{"formula": "O2* dissociation to 2 O* on Ru(0001) pre-covered with 11.8 O atoms/nm²", "case": "lateral cell area: 1.02 nm²", "xc": "r2SCAN+rVV10//rev-vdW-DF2", "remark": "not checked against measurements", "reaction energy for separately adsorbed reactants and products [eV]": -2.84}
{"formula": "Ti-doped polar orthorhombic ZrO2 (Pca2₁) with Ti on 6.25% of cation sites", "case": "(001) film, -2% biaxial strain, Zr30Ti2O64 SQS cell, homogeneous polarization switching with polar and spacer layers interchanged", "xc": "LDA", "remark": "not checked against measurements", "transition-state energy for polarization switching, relative to the initial polar state [meV per formula unit]": 39.8, "end-point energy difference of the switching path (final minus initial) at fixed dopant arrangement [meV per formula unit]": 0.0, "spontaneous polarisation along c, taken as half the switched charge [μC cm⁻²]": 63.1}
{"formula": "Si(111) whose top-layer Si atoms each carry one H", "case": "etch step (*Si)3SiF + HF(g) → (*Si)2SiF2 + *SiH (HF breaking the Si-Si back bond), A = 1.15 nm² per surface cell", "xc": "transition-state theory on ωB97M-V//r2SCAN+rVV10 with a CCSD(T) cluster correction", "remark": "r2SCAN+rVV10 missed its lab check on barriers", "log10 of the pseudo-first-order rate constant in s⁻¹ per free site, from the gas at 1 Torr and 25 °C": -27.7, "log10 of the pseudo-first-order rate constant in s⁻¹ per free site, from the gas at 1 Torr and 250 °C": -14.5, "log10 of the pseudo-first-order rate constant in s⁻¹ per free site, from the gas at 1 Torr and 600 °C": -7.4, "log10 of the first-order rate constant in s⁻¹ for reaction of the adsorbed reactant at 25 °C": -22.2, "log10 of the first-order rate constant in s⁻¹ for reaction of the adsorbed reactant at 250 °C": -7.6}
{"formula": "clean Co(0001)", "case": "surface Co atom (bonded to 9 Co, and to O of the adsorbate; level with the adsorbate-free surface's top heavy atom; one of 2 alike) beside reacted MoOCl4 (split into Cl2MoO (on Co) and 2 × Cl (on Co)), 1.19 nm⁻² coverage", "xc": "RPBE ΔSCF on r2SCAN+rVV10 geometries", "remark": "its lab check passed, but had no case like this; other products may be lower; about the mean of a spin-split line", "binding energy offset of the cobalt 2p3/2 photoemission peak from the substrate's own peak [eV]": -0.16}
{"formula": "gas-phase dissociative electron attachment e⁻ + SiF3(OMe) → SiF3⁻ + OCH3", "xc": "r2SCAN-D4//ωB97X-D3(BJ)", "remark": "not checked against measurements", "thermochemical threshold at 0 K [eV]": 2.88}
{"formula": "aqueous cleavage of the Si-O bond of Si(OH)2-O in the ring Si(OH)2O(SiH2O)4 (a cluster model of SiO2) by HF", "case": "3 added explicit waters, c(etchant) = 1 mol/L, associative path instead of the lowest path located", "xc": "ωB97M-V/SMD//B3LYP-D4", "remark": "this method missed its lab check", "maximum Gibbs energy rise from the reactants or any minimum to a later transition state at 25 °C [kJ mol⁻¹]": 45.9}
{"formula": "loss of one Br atom from adsorbed Ti(NH)Br4 to the N/Ti-terminated TiN(100) surface, leaving Ti(NH)Br3* and Br*", "xc": "harmonic transition-state theory on r2SCAN+rVV10//rev-vdW-DF2", "remark": "the same calculation in rev-vdW-DF2 missed its lab check on barriers", "200 °C forward rate constant, log10(k/s⁻¹)": 8.2, "300 °C forward rate constant, log10(k/s⁻¹)": 8.9, "400 °C forward rate constant, log10(k/s⁻¹)": 9.4, "log10(k_rev/s⁻¹) at 300 °C, per site at unit coverages": 0.2}
{"formula": "gaseous VBr3", "case": "name: vanadium tribromide", "xc": "ωB97M-V//ωB97X-D3(BJ)", "remark": "the singlet is spin-contaminated, so the true gap is probably about twice this", "electronic energy of the singlet state with respect to the triplet state [eV]": 0.41}
{"formula": "Al", "sg": "Fm-3m", "case": "jump of one solute Sn atom into a neighboring Al vacancy, 2.83 Å jump with fractional vector 0, 0.5, 0.5", "xc": "RPBE + a wind-force scattering model", "remark": "the same calculation in r2SCAN missed its lab check", "K (= Z*w·ρ, j ∥ jump direction, negative along the electron flow) [uOhm cm]": -188}
{"formula": "amorphous In-Ga-Zn oxide (In:Ga:Zn = 2:1:2)", "case": "Zn atom (bonded to 4 O; 2.71 Å from the defect) at an O vacancy (charge +2; the missing O was bonded to 1 Ga and 3 Zn; nearest metals Ga at 2.1 Å, Zn at 2.2 Å, Zn at 2.3 Å, Zn at 2.7 Å and Zn at 3.2 Å)", "xc": "LAK on r2SCAN geometries", "remark": "such values missed their lab check; a learned potential made the glass; includes a lasting rearrangement of the glass", "C_Q (e²qQ/h) of ⁶⁷Zn [MHz]": -31.0}
{"formula": "amorphous indium zinc oxide with an atomic In:Zn ratio of 1:2", "case": "Zn atom (bonded to 5 O; 2.82 Å from the defect) at interstitial H (charge -1; as H on metal; nearest metals Zn at 1.6 Å, In at 2.3 Å, In at 2.5 Å, Zn at 2.8 Å and In at 3.1 Å)", "xc": "HSE06 on r2SCAN geometries", "remark": "such values missed their lab check; a learned potential made the glass; the structure isn't a minimum in HSE06; usually not the lowest form at this charge; includes a lasting rearrangement of the glass", "C_Q (e²qQ/h) of ⁶⁷Zn [MHz]": 13.5}
{"formula": "gaseous Ga(iPr)⁺", "case": "doublet, cation of: isopropylgallium", "xc": "ωB97X-D3(BJ)", "center–ligand internuclear distance R(Ga–C) [Å]": 2.243}
{"formula": "ZnO (P63mc) with H on 2.78% of the O sites (1.2×10²¹ cm⁻³)", "case": "periodic array of neutral dopants, at the undoped r2SCAN lattice, site symmetry 3m, no spin-orbit coupling", "xc": "r2SCAN", "remark": "not checked against measurements; another form is close in energy, and other methods may prefer it", "root-mean-square matrix element for electron scattering by dopants, multiplied by the cell volume, at wavevector transfer 0.60 Å⁻¹ and 1.05 eV from the band edge [eV Å³]": 150}
{"formula": "the reaction Ir(CO)3* + AlH3Cl* → IrH(CO)3* + AlH2Cl* on Ir(111)", "xc": "RPBE//rev-vdW-DF2", "remark": "this method puts whole depositions too far uphill; a bond is so stretched that an adsorbate may be little more than its pieces", "reaction energy for separately adsorbed reactants and products [eV]": 0.17}
{"formula": "AsIn", "sg": "P63mc, no. 186", "case": "prismatic stacking fault (PSF) on the (11-20) plane, fault vector 1/2[1-101], fault spacing 30 Å", "xc": "HSE06 on r2SCAN geometries", "remark": "not checked against measurements; the cell has little or no gap", "calculated bandgap of the fault-free crystal [eV]": 0.385}
{"formula": "gas-phase ion-pair formation e⁻ + ZrCp(OH) → ZrCp⁺ + OH⁻ + e⁻", "xc": "B2GP-PLYP-D3(BJ)//ωB97X-D3(BJ)", "remark": "not checked against measurements", "thermochemical threshold at 0 K [eV]": 9.41}